At the HSE level, Sn substituting for In near the a-HfO<sub>2</sub>/a-In<sub>3</sub>GaZn<sub>2</sub>O<sub>8</sub> interface (6.3 Å into the amorphous In3GaZn2O8 from interface 2, at a site bonded to 5 O, Fermi level at the VBM of amorphous In3GaZn2O8, against grey Sn and tetragonal In) (remark: one site in one model; a hybrid's energy for a metal is a doubtful reference; not checked against measurements) shows a formation energy (charge +1) of -2.10 eV. According to RPBE//rev-vdW-DF2, ring fragment cyclo[C(CH<sub>2</sub>CH<sub>3</sub>)(SiCl<sub>2</sub>)CHCHCHCH] on Ni/Si-terminated NiSi(010), axes b < a < c (remark: the same calculation in rev-vdW-DF2 missed its lab check; may include a sideways shift of the top layer, which this method favours) has a formation energy (against CH4(g), SiH4(g), HCl(g) and H2(g)) of 5.83 eV. At the HSE level, V_O near the interface of orthorhombic Hf<sub>0.5</sub>Zr<sub>0.5</sub>O<sub>2</sub> with its (100) face on amorphous Al<sub>2</sub>O<sub>3</sub> (1.0 Å into the amorphous Al2O3 from interface 2, at a site bonded to 2 Al + 1 Zr, Fermi level at the VBM of orthorhombic Hf0.5Zr0.5O2, against O2 molecules) (remark: one site in one model; not checked against measurements) shows a formation energy (charge +1) of 2.58 eV and a formation energy (charge 0) of 6.35 eV. According to r2SCAN+rVV10//rev-vdW-DF2, AlH on Al-terminated NiAl(100) (remark: the same calculation in rev-vdW-DF2 missed its lab check) has a formation energy (against Al(s) and H2(g)) of -0.74 eV. At the r²SCAN level, H interstitial in an amorphous In-Y mixed oxide (In:Y = 5:1 by moles of metal) (mean over sites, E<sub>F</sub> = E<sub>CBM</sub>, vs. ½H<sub>2</sub>) (remark: a learned potential made the glass; not checked against measurements) shows a formation energy (charge +1) of -0.82 eV and a formation energy (charge -1, counting only the hydride at -1) of 1.20 eV. At the optB88-vdW//rev-vdW-DF2 level, CH<sub>2</sub>* on I-precovered Mo(110), 6.2 I nm⁻² (in-plane cell area 1.12 nm²) (remark: the same calculation in rev-vdW-DF2 missed its lab check on clean surfaces) shows a formation energy (against CH4(g) and H2(g)) of 0.63 eV and a change in adsorption energy from the clean surface (positive if weaker) of 0.33 eV. At the r²SCAN level, oxygen interstitial near the heterointerface of an amorphous HfO<sub>2</sub> film on amorphous InGa<sub>3</sub>Zn<sub>2</sub>O<sub>8</sub> (6.3 Å into the amorphous InGa3Zn2O8 from interface 1, bonded to 1 Ga + 1 O at charge +1, bonded to 1 Ga + 1 In + 2 Zn at charge -2, Fermi level at the VBM of amorphous InGa3Zn2O8, against O2 molecules) (remark: one site in one model; not converged with the cell's size; not checked against measurements) shows a formation energy (charge -2) of 2.81 eV. At the RPBE//rev-vdW-DF2 level, Co(CO)<sub>3</sub> adsorbed on N-precovered (5.4 nm⁻²) Si-terminated CoSi<sub>2</sub>(111) (in-plane cell area 1.12 nm²) (remark: the same calculation in rev-vdW-DF2 missed its lab check on clean surfaces; the surface itself rearranges; the layer has a lower arrangement that the search missed; may include a further rebuilding of the surface; the layer is metastable) shows a formation energy (against Co(s), CH4(g), H2O(g) and H2(g)) of 4.81 eV. According to RPBE//rev-vdW-DF2, Al(CH3)Cp adsorbed on Al/Cu-terminated θ-CuAl2(101) (remark: the same calculation in rev-vdW-DF2 missed its lab check) has a formation energy (against Al(s), CH4(g) and H2(g)) of 7.11 eV. According to optB88-vdW//rev-vdW-DF2, Ir(C2H4)2 adsorbed on Ir(100) (remark: the same calculation in rev-vdW-DF2 missed its lab check; a bond is so stretched that an adsorbate may be little more than its pieces) has a formation energy (against Ir(s), CH4(g) and H2(g)) of 2.17 eV. At the r²SCAN level, oxygen interstitial near the heterointerface of an amorphous HfO<sub>2</sub> film on amorphous In<sub>2</sub>O<sub>3</sub> (a-In<sub>2</sub>O<sub>3</sub>, 6.8 Å from interface 1, neighbours 1 In + 2 O at q = +2, 4 In at q = -2, E<sub>F</sub> = VBM of a-In<sub>2</sub>O<sub>3</sub>, μ from the O<sub>2</sub> molecule) (remark: one site in one model; its depth differs with its charge; not checked against measurements) shows a formation energy (charge +2) of -0.63 eV. According to optB88-vdW//rev-vdW-DF2, an adsorbed Ta atom on the Al-terminated Al<sub>3</sub>Ta(110) surface precovered with 2.9 I atoms/nm² (in-plane cell area 1.4 nm²) (remark: the same calculation in rev-vdW-DF2 missed its lab check on clean surfaces; an adsorbed state may be short-lived) has a formation energy (against Ta(s)) of 0.82 eV and a change in adsorption energy from the clean surface (positive if weaker) of -1.32 eV. According to HSE, V_Si near the interface of SiO<sub>2</sub> on polar 4H-SiC surfaces (interface model 4) (1.3 Å into the 4H-SiC from interface 2, the C face, (000-1), of 4H-SiC against SiO2, at a site bonded to 4 C, Fermi level at the VBM of 4H-SiC, against Si) (remark: one site in one model; the defect moves or rebonds away from this site; not checked against measurements) has a formation energy (charge -1) of 6.41 eV and a formation energy (charge -2) of 9.92 eV. According to r²SCAN, an interstitial N2 molecule in amorphous In-Zn oxide (In:Zn = 1:3) (at a site beside a void where it rests at charge 0 as an N2 molecule, with N bonded to In at 2.47 Å, and N bonded to Zn at 2.18 Å, Fermi level at the conduction band minimum, against N2 gas) (remark: a learned potential made the glass; not checked against measurements; without dispersion; one site in one model; includes a lasting rearrangement of the glass) has a formation energy (charge 0) of 1.28 eV. At the HSE level, interstitial H near the interface of SiO2 on relaxed Si0.75Ge0.25(001) (0.2 Å into the Si0.75Ge0.25 from interface 1, bonded to 2 Si at charge +1, bonded to 1 Si at charge -1, Fermi level at the VBM of Si0.75Ge0.25, against H2 molecules) (remark: one site in one model; not checked against measurements) shows a formation energy (charge +1) of 0.55 eV and a formation energy (charge 0) of 1.45 eV. At the RPBE//rev-vdW-DF2 level, SiFI on Si-terminated Mo<sub>5</sub>Si<sub>3</sub>(110) (remark: the same calculation in rev-vdW-DF2 missed its lab check) shows a formation energy (against HF(g), SiH4(g), HI(g) and H2(g)) of -2.21 eV. According to r2SCAN+rVV10//rev-vdW-DF2, HCOO on CH<sub>2</sub>CHCH<sub>2</sub>-precovered Ru(0001) (2.9 CH<sub>2</sub>CHCH<sub>2</sub>/nm²) (in-plane cell area 1.02 nm²) (remark: the same calculation in rev-vdW-DF2 missed its lab check on clean surfaces) has a formation energy (against H2O(g), CH4(g) and H2(g)) of 0.54 eV and a change in adsorption energy from the clean surface (positive if weaker) of -0.19 eV. According to r²SCAN, O_i in the interfacial region of HfO<sub>2</sub> on Si(001) (0.6 Å into the Si from interface 2, the lower (001) face of Si against HfO2, bonded to 2 Si at charge 0, bonded to 1 Hf + 1 Si at charge -2, Fermi level at the VBM of Si, against O2 molecules) (remark: one site in one model; not checked against measurements) has a formation energy (charge 0) of -3.94 eV. According to HISS, As_Ga near the Al<sub>2</sub>O<sub>3</sub>/In<sub>0.5</sub>Ga<sub>0.5</sub>As(110) interface (0.9 Å into the In0.5Ga0.5As from interface 2, the lower (110) face of In0.5Ga0.5As against Al2O3, at a site bonded to 3 As + 1 O, Fermi level at the VBM of In0.5Ga0.5As, against grey As and α-Ga) (remark: one site in one model; a hybrid's energy for a metal is a doubtful reference; not checked against measurements) has a formation energy (charge 0) of 1.21 eV. At the r2SCAN+rVV10//rev-vdW-DF2 level, Ti(HN(CH3)2)(N(CH3)2)Cp(NH) adsorbed on N/Ti-terminated TiN(100) (remark: the same calculation in rev-vdW-DF2 missed its lab check; some starts fell apart, so it may be short-lived) shows a formation energy (against Ti(s), CH4(g), NH3(g) and H2(g)) of 6.52 eV. According to r2SCAN+rVV10//rev-vdW-DF2, CH<sub>2</sub>CN on Al/Co-terminated CoAl(110) with 14.3 preadsorbed Al atoms/nm² (in-plane cell area 0.91 nm²) (remark: the same calculation in rev-vdW-DF2 missed its lab check on clean surfaces; the slab's lower magnetic state isn't used) has a formation energy (against CH4(g), NH3(g) and H2(g)) of 2.51 eV and a change in adsorption energy from the clean surface (positive if weaker) of -0.13 eV. At the HISS level, interstitial O near the interface of amorphous ZrO2 on amorphous Al2O3 (5.3 Å into the amorphous ZrO2 from interface 1, bonded to 3 Zr at charge +2, bonded to 3 Zr at charge -2, Fermi level at the VBM of amorphous ZrO2, against O2 molecules) (remark: one site in one model; not converged with the cell's size; its depth differs with its charge; not checked against measurements) shows a formation energy (charge -2) of 5.34 eV. According to HISS, fluorine interstitial (F_i) in a-In-Ga-Zn-O with In:Ga:Zn = 1:1:2 (at a site where it rests at charge -1 as a fluoride ion, with F bonded to Zn at 2.18 Å, Zn at 2.19 Å, In at 2.35 Å, Zn at 2.37 Å, Fermi level at the conduction band minimum, against ½F2) (remark: a learned potential made the glass; not checked against measurements; one site in one model) has a formation energy (charge -1) of -3.68 eV. According to RPBE//rev-vdW-DF2, adsorbed SiH<sub>2</sub>CH<sub>3</sub> on tetragonal MoSi<sub>2</sub>(112) (Si termination, 8.1 Cl/nm² preadsorbed) (in-plane cell area 1.24 nm²) (remark: the same calculation in rev-vdW-DF2 missed its lab check on clean surfaces; the surface itself rearranges; the layer rearranges into a higher form than its reference, and a lower one may exist; an adsorbed state may be short-lived; the layer has a lower arrangement that the search missed; may include a further rebuilding of the surface) has a formation energy (against CH4(g), SiH4(g) and H2(g)) of 1.56 eV and a change in adsorption energy from the clean surface (positive if weaker) of 1.72 eV. At the rev-vdW-DF2 level, CH<sub>3</sub>CHC on the Al/Cu-terminated η2-CuAl(001) surface, with a the longest and b the shortest cell axis (remark: this method missed its lab check) shows a formation energy (against CH4(g) and H2(g)) of 3.24 eV. At the r2SCAN+rVV10//rev-vdW-DF2 level, CH3C(O)CC(CH3)O adsorbed on Al/Rh-terminated RhAl(110) precovered with 5.9 O per nm² (1.01 nm² cell) (remark: the same calculation in rev-vdW-DF2 missed its lab check on clean surfaces; the surface itself rearranges) shows a formation energy (against CH4(g), H2O(g) and H2(g)) of 4.97 eV and a change in adsorption energy from the clean surface (positive if weaker) of 0.05 eV. According to rev-vdW-DF2, Rh(CH2CHCH2)2 adsorbed on Rh(111) precovered with 3.8 N per nm² (1.57 nm² cell) (remark: this method missed its lab check on clean surfaces) has a formation energy (against Rh(s), CH4(g) and H2(g)) of 5.16 eV. According to r²SCAN, V_O near the interface of orthorhombic HfO<sub>2</sub> with its (100) face on amorphous Al<sub>2</sub>O<sub>3</sub> (0.1 Å into the orthorhombic HfO2 from interface 2, at a site bonded to 1 Al + 2 Hf, Fermi level at the VBM of orthorhombic HfO2, against O2 molecules) (remark: one site in one model; includes a wider rearrangement of the stack; not checked against measurements) has a formation energy (charge -2) of 15.92 eV. At the r²SCAN level, H_i in the interfacial region of Al<sub>2</sub>O<sub>3</sub> on Ge(001) (6.8 Å into the Ge from interface 2, the lower (001) face of Ge against Al2O3, bonded to 2 Ge at charge +1, bonded to 1 Ge at charge -1, Fermi level at the VBM of Ge, against H2 molecules) (remark: one site in one model; not converged with the cell's size; not checked against measurements) shows a formation energy (charge 0) of 1.54 eV. According to HSE06 (relaxed in HSE06), oxygen vacancy in amorphous In–Sn–Zn–O (In:Sn:Zn = 3:1:2) (mean over sites, E<sub>F</sub> = E<sub>CBM</sub>, vs. ½O<sub>2</sub>) (remark: a learned potential made the glass; not checked against measurements) has a formation energy (charge +2) of 2.22 eV. According to DD-PBE0, O interstitial in an amorphous Ga-Zn mixed oxide (Ga:Zn = 2:1 by moles of metal) (at a site where it rests at charge 0 as a peroxide ion, with O bonded to Ga at 1.96 Å, Zn at 2.02 Å, and O bonded to Zn at 1.98 Å, Ga at 1.98 Å, Fermi level at the conduction band minimum, against ½O2) (remark: a learned potential made the glass; not checked against measurements, and a related check on crystals missed; one site in one model; includes a lasting rearrangement of the glass) has a formation energy (charge -2) of -3.30 eV. At the optB88-vdW//rev-vdW-DF2 level, CH2CHCH2 adsorbed on Si-terminated NiSi2(111) precovered with 7.8 Si per nm² (1.15 nm² cell) (remark: the same calculation in rev-vdW-DF2 missed its lab check on clean surfaces; the surface itself rearranges) shows a formation energy (against CH4(g) and H2(g)) of 1.87 eV and a change in adsorption energy from the clean surface (positive if weaker) of -0.26 eV.